DFT results

Calculations on Pb2P2S6 (lead hexathiohypodiphosphate) (P2_1/c) with r2SCAN+rVV10 yield a theoretical density of 4.78 g/cm^3, a signed distance to the hull of all other phases (positive above) of -62 meV/atom and a cohesive energy Ec of 3.73 eV/atom. Experiment gives it a density of 4.814 g/cm³ (monoclinic, X-ray density).